We ran GGA-PBE on zincblende ZnO and found that its formation energy from the elements is -1.4 eV atom⁻¹. Experiment gives ZnO (zincite, P63mc) a formation enthalpy of -348.3 kJ/mol (298 K).

When PtNi3 in C2/m (magnetic ordering: ferromagnetic) is calculated with GGA-PBE, the formation energy from the elements is 0.0 eV atom⁻¹.

When Mo2S2SeTe in P3m1 is calculated with MACE-MPA-0 (machine-learned potential) (remark: doubtful: it includes the strain energy of another functional's geometry), the formation energy from the elements is -0.6 eV atom⁻¹.

When BaSrZr2O6 in Fm-3m is calculated with GGA-PBEsol, the formation energy from the elements is -3.3 eV atom⁻¹.

We ran SevenNet-l3i5 (machine-learned potential) on Nb4VN5 in I4/m and found that its formation energy from the elements is -0.9 eV atom⁻¹.

When ZrS2 in Pca2_1 is calculated with MACE-MPA-0 (machine-learned potential), the formation energy from the elements is -1.4 eV atom⁻¹. Experiment gives ZrS2 (α, P-3m1) a formation enthalpy of -577.39 kJ/mol (298 K).

When Na3Fe3PtO8 in R-3m is calculated with GGA-PBEsol (remark: not the ground state; doubtful: the cells may be in different spin or electronic states, so their differences needn't come from the stated change), the formation energy from the elements is -1.3 eV atom⁻¹.

When Pb3GeTe4 in P4/mmm is calculated with LDA, the formation energy from the elements is -0.3 eV atom⁻¹.

When Ba3NbTi2O9 in P4/mmm is calculated with GGA-PBE, the formation energy from the elements is -3.1 eV atom⁻¹.

When ordered Sn0.25Ge0.75S in Pm is calculated with rVV10 (remark: doubtful: it includes the strain energy of another functional's geometry), the formation energy from the elements is -0.5 eV atom⁻¹.

When Na2Ga2Se3Te in P3m1 is calculated with r2SCAN+D3(BJ), the formation energy from the elements is -0.2 eV atom⁻¹.

When BaCaOS in Cmcm is calculated with MACE-MPA-0 (machine-learned potential), the formation energy from the elements is -2.3 eV atom⁻¹.

We ran GGA-PBEsol on BaPbTi2O6 in P4/mmm (remark: doubtful) and found that its formation energy from the elements is -2.8 eV atom⁻¹.

When TeCl2 in P42/mnm is calculated with MACE-MPA-0 (machine-learned potential) (remark: doubtful: it includes the strain energy of another functional's geometry), the formation energy from the elements is -0.4 eV atom⁻¹.

When SnPtTe4 in P2/m is calculated with GGA-PBE (remark: doubtful: it includes the strain energy of another functional's geometry), the formation energy from the elements is -0.2 eV atom⁻¹.

We ran LDA on MoReTe4 in P-6m2 (remark: doubtful: it includes the strain energy of another functional's geometry) and found that its formation energy from the elements is 0.0 eV atom⁻¹.